Calculated properties

Within RPBE//r2SCAN+rVV10, the etch step (*Ge)2(*SiH)Ge• + SF4(g) → (*Ge)2(*SiH)GeF + SF3(g) (the dangling bond taking F from SF4) on Si0.5Ge0.5(100)(2×1) with two H per dimer (one on each atom) (1.22 nm² cell) (remark: not checked against measurements; one random arrangement of the alloy) is found to have an adsorption energy of the pre-reaction complex (negative if exothermic) of 0.05 eV and a relative energy of the adsorbed product state (separated reactants = 0) of -0.31 eV.